[r2SCAN+rVV10] clean (100)-oriented TiN surface, H2O adsorbed on a full inhibitor layer of aniline (bound by aniline → C6H6N* + ½ H2; 4.5 per nm²), lateral cell area: 1.78 nm²: minimum interatomic distance between O of the adsorbed molecule and Ti of the substrate surface = 2.11 angstrom, minimum interatomic distance between H of the adsorbed molecule and N of the substrate surface = 1.73 angstrom, relative lengthening of the molecule's most elongated O-H bond upon adsorption = 4 %, adsorbate net charge from Bader analysis = -0.02 e
[r2SCAN+rVV10] bare C54-TiSi2(001), MoO2Cl2 adsorbed on a full inhibitor layer of ethanol (bound by EtOH → C2H5O* + H*; 5.1 per nm²), less one molecule per cell,, 1.57 nm² cell (remark: the slab has a lower form): minimum interatomic distance between O of the adsorbed molecule and Ti of the substrate surface = 1.95 angstrom, height of the precursor Mo atom above the topmost heavy atom of the undisturbed layer = -0.6 angstrom, adsorbate net charge from Bader analysis = -0.82 e